Computed values

Formula & Symmetry & Case & measured & Theory & Remark & Result \\
\hline
strontium bismuth vanadium oxide SrBiVO$_{5}$ & P-1 & - & - & HSE06 hybrid DFT & - & theoretical least direct gap 4.09 eV \\
1T-HfSe$_{2}$ & - & Hf self-interstitial & - & a hydrogen-like model (on r2SCAN+rVV10's band mass) & a hydrogen-like estimate & defect's donor level by HSE06, below the conduction-band bottom 0.01 eV \\
Mg3CdZn12S16 & I-43m & (110) surface & - & r2SCAN meta-GGA & - & surface energy 0.55 J/m2 \\
Cd$_{3}$O$_{6}$S & P-1 & - & - & r2SCAN meta-GGA & - & shear modulus 27 GPa; Young's modulus 74 GPa \\
magnesium zinc sulfide Mg$_{2}$ZnS$_{3}$ & Cmc2$_{1}$ & - & - & the study of doping limits (r2SCAN, against HSE06's band edges) & - & p-type doping limit above the valence-band top 0.23 eV; n-type doping limit below the conduction-band bottom 0.27 eV \\
Ti$_{2}$SiC MAX phase & - & dilute limit of O doping & - & r2SCAN meta-GGA & - & heat of solution of O on C's site -4.29 eV; heat of solution of O on C's site at saturation 0.81 eV; change of volume by one atom of O on C's site -2.7 Å³ \\
W15CoB16 & C2 & - & - & r2SCAN meta-GGA & - & volume 10.2 Å³/atom \\
Fe2CoAl4 & C2/m & - & - & r2SCAN meta-GGA & - & bulk modulus 122 GPa \\
As$_{4}$S$_{4}$ & C2/c & - & As4S4 (P21/c): density 3.55 g/cm³ & r2SCAN+rVV10 & - & density 3.54 g/cm³; energy above competing phases -8 meV/atom; cohesive energy 3.23 eV/atom \\
LaB$_{2}$O$_{4}$Cl & P-1 & - & - & r2SCAN meta-GGA & - & elongation of the equilibrium shape 1.26; flatness of the equilibrium shape 2.03; share of the equilibrium shape on its main form of face 50 %; mean surface energy of the equilibrium shape 0.48 J/m²; formation energy of a 5 nm particle -2.898 eV per atom; sphericity of the equilibrium shape 0.794 \\
tantalum gold nitride Ta$_{3}$Au$_{2}$N & P4$_{1}$32 & - & - & r2SCAN meta-GGA & - & magnetic moment 0.00 μB/atom \\
Zr4TiSiSb2 & I4/mcm & (110) surface & - & r2SCAN meta-GGA & - & work function 3.98 eV \\
columbite-type V$_{2}$CdO$_{6}$ & - & (311) surface & - & r2SCAN+rVV10 & - & surface energy 0.91 J/m2 \\
barium lutetium oxide Ba$_{3}$Lu$_{2}$O$_{6}$ & I4/mmm & - & - & HSE06 hybrid DFT & - & theoretical least direct gap 3.87 eV \\
CdMgSi$_{2}$P$_{4}$ & I-4 & (110) surface & - & band alignment in G0W0 (on r2SCAN's bands) & - & ionisation energy by G0W0 6.39 eV; electron affinity by G0W0 at the most stable face 4.05 eV \\
bixbyite-type Zr$_{2}$ON$_{2}$ & Ibca & neutral N vacancy & - & r2SCAN meta-GGA & unsure & change of the net moment by a vacancy 0.00 μB \\
HgC4N2H4Br2 & C2/m & - & - & HSE06 hybrid DFT & - & theoretical least direct gap 3.46 eV \\
SmMn6Ge6 & P6/mmm & - & - & r2SCAN meta-GGA & 4f moments left out & magnetic moment 0.00 μB/atom \\
Ca-Ga-Bi compound Ca$_{5}$Ga$_{2}$Bi$_{6}$ & Pbam & - & - & r2SCAN+rVV10 & - & density 6.72 g/cm³; energy above competing phases -5 meV/atom; cohesive energy 3.24 eV/atom; states at Fermi level 0.16 per eV per atom \\
holmium palladium antimonide Ho$_{5}$PdSb$_{2}$ & Pnma & - & - & r2SCAN+rVV10 & - & volume 26.1 Å³/atom \\
Ba-Pd-In compound BaPd$_{3}$In$_{2}$ & P6/mmm & - & - & r2SCAN meta-GGA & - & shear modulus 39 GPa; Young's modulus 102 GPa \\
B1 CrN & - & - & Young's modulus 400 GPa (298 K) & r2SCAN meta-GGA & - & shear modulus 194 GPa; Young's modulus 468 GPa \\
Ti-Cr-Pd compound Ti$_{2}$CrPd & P4/mmm & - & - & r2SCAN meta-GGA & - & volume 14.7 Å³/atom \\
vanadium boride VB & R-3m & (0001) surface & - & r2SCAN meta-GGA & - & surface energy 2.90 J/m2 \\